DFT results

## Au8SF6 [R-3]
AK13 results
remark: doubtful: the gap is so narrow that the bands may be inverted
mean electron effective mass: 0.76 m_e